Computed values

Within ωB97X-D3(BJ), the gas-phase reaction Zr(N(CH3)2)4 + cyclo[CH2SiH2CH2SiH2] → Zr(CH2SiH2CH2SiH2N(CH3)2)(N(CH3)2)3 (second reactant: a molecular model of a carbosilane ring of two Si; surface modeled: a low-k organosilicate) (remark: the new group bends back onto the metal, which a surface may not allow) is found to have a Zr Hirshfeld charge (product) of 0.61 e and a Hirshfeld (stockholder) charge on the silicon atom at the site of reaction in the product of 0.37 e.
Within ωB97X-D3(BJ), vapor-phase SiCl2 insertion into a bond of ZrCl4 producing Zr(SiCl3)Cl3 (remark: the bond is only partly broken in the product) is found to have a Zr Hirshfeld charge (product) of 0.50 e and a Si Hirshfeld charge (product) of 0.20 e.